DFT results

| Formula | Symmetry | Case | Method | Remark | Result | measured |
|---|---|---|---|---|---|---|
| spinel MnIn2O4 | - | - | PBE | - | highest magnetic moment on any atom 3.98 μ_B; saturation magnetic polarisation J_s 0.00 T; energetic preference for ferromagnetism over the lowest-lying alternative ordering -23 meV per magnetic atom | - |
| Th3PaO8 | Cmmm | - | r2SCAN | - | calculated min. direct gap 0.61 eV | - |
| Ho3WN4 | Fm-3m | NM calculation | r2SCAN | - | average volume per atom 13.0 Å³/atom | - |
| ScAuGe | P63mc | - | r2SCAN | - | enthalpy of formation -0.79 eV atom⁻¹ | - |
| paolovite (Pd2Sn) | - | NM calculation | r2SCAN | - | calculated band gap 0.00 eV | Pd2Sn (C37, Pnma): band gap = 0 eV (a metal, no gap) |
| Na4HgAs2 | R-3m | - | a fit to the RPA's screening (on r2SCAN's bands) | - | reciprocal screening length 1.02 Å⁻¹ | - |
| 1T-vanadium(II) iodide | - | - | r2SCAN+U | the magnetic order is undecided | net spin moment 1.00 μB per atom | - |
| LiGaSe2 | I-42d | gap: HSE06, wavelength: 589, thickness: 500 | an independent-particle absorption spectrum (r2SCAN, shifted to HSE06's gap) | - | calculated blueshift of the optical absorption onset from the electronic band gap 0.09 eV; polarization anisotropy of the absorption onset 0.18 eV; abs. coeff. (589 nm) 0.00 per μm; theoretical maximum solar cell efficiency for a film 500 nm thick 3.2 %; Abbe no. 12.0 | - |
| double perovskite Cs2NaScBr6 | Fm-3m | - | PBE | - | calculated band gap 3.13 eV | - |
| NaAsSeS | Cc | - | rev-vdW-DF2 | - | net spin moment 0.00 μB per atom | - |
| La3Ta2N6 | I4/mmm | - | r2SCAN | - | enthalpy of formation -1.65 eV atom⁻¹ | - |
| LaAuO | P4/nmm | - | r2SCAN+rVV10 | - | enthalpy of formation -2.40 eV atom⁻¹ | - |
| CoCrI4 | Pc | - | r2SCAN+U+rVV10 | - | density ρ 5.32 g/cm^3; E_hull (compound itself excluded from the hull) 37 meV atom⁻¹ | - |
| indium manganite | Cc | - | r2SCAN | - | enthalpy of formation -1.91 eV atom⁻¹ | - |
| NaCuSe | P63/mmc | gap: HSE06, wavelength: 808, thickness: 500 | r2SCAN with independent particles and HSE06's gap, at long wavelengths | - | static refractive index in the independent-particle approximation 2.59; independent-particle birefringence Δn in the long-wavelength limit 0.615 | - |
| ZrFeCo | Imma | - | PBE | - | enthalpy of formation -0.31 eV atom⁻¹ | - |